According to MACE-MPA-0 (machine-learned potential), hexagonal GdCo3Pt2 in P6/mmm, no. 191 has a volume of 16 Å³ per atom.
Experiment gives FePd3 (Cu3Au type (L1_2), Pm-3m) at ambient pressure a saturation moment per atom of 0.975 μB. At the r2SCAN level, L12 FePd3 (7.5 GPa) shows a net magnetic moment of 1.1 μB per atom.
According to r2SCAN, rhombohedral Cd2Mn3SSe4 in R3m, no. 160 (remark: not the ground state; without LO-TO splitting) has a highest zone-center phonon frequency of 309 cm⁻¹.
According to GW (G₀W₀@r2SCAN), beta-SeO2 in Pmc2_1, no. 26 has a calculated smallest direct gap of 5.977 eV.
At the PBEsol level, tetragonal Zn2SnGeP4 in I-4, no. 82 shows a volume of 21 Å³ per atom.
At the PBEsol level, hexagonal CsBeAs in P6_3/mmc, no. 194 shows a longitudinal speed of sound in a polycrystal of 4.085 km/s, a transverse speed of sound in a polycrystal of 2.497 km/s and an elastic Debye temperature of 278.9 K.
At the PET-OMat-S+D3(BJ) (machine-learned potential) level, cubic GaSb ((110) biaxial strain, ε = +1.5%) shows a volume of 29 Å³ per atom.
At the r2SCAN level, tetragonal BaAl2AgSi in I4mm, no. 107 shows a formation energy of -0.3 eV per atom.
At the r2SCAN level, rhombohedral CrMo3Ru2 in R-3m, no. 166 shows a volume of 15 Å³ per atom.
At the PBEsol level, triclinic TlHSnF6 in P1, no. 1 shows a shear modulus (Hill average) of 4.02 GPa, a Young's modulus (Hill average) of 10.33 GPa, a Poisson's ratio (Hill average) of 0.283, a longitudinal speed of sound in a polycrystal of 1.667 km/s and a transverse speed of sound in a polycrystal of 0.916 km/s.
According to HSE06, trigonal In4NAs3 in P3m1, no. 156 (4.5 GPa) has a calculated band gap of 0.0 eV.
At the r2SCAN level, orthorhombic Ca3GeO in Imma, no. 74 shows a formation energy of -1.7 eV per atom.